Computed values

r²SCAN ΔSCF on r²SCAN+rVV10 geometries gives a surface Hf atom (bonded to 6 O and H; 1.6 Å below the adsorbate-free surface's top heavy atom) beside the adsorbed product of the step O-Hf(NMe2)3* → O-HfH(NMe2)2* + MeN=CH2 (earlier: Hf(NMe2)4 binds at O-H and loses NMe2 as HNMe2) on hydroxylated m-HfO$_{2}$(-111) with terminal and bridging OH coverages of 2.3 and 2.3 nm⁻² (0.76 nm⁻² coverage) (remark: its lab check passed, but had no case like this; the product may have lower forms; less sure for a transition metal in a compound) a Hf 4f7/2 core-level shift with respect to the substrate line of 0.00 eV, an initial-state Hf 4f7/2 chemical shift referenced to the substrate signal of -0.03 eV and a final-state relaxation term in BE(Hf 4f7/2) − BE(substrate Hf 4f7/2) of 0.03 eV.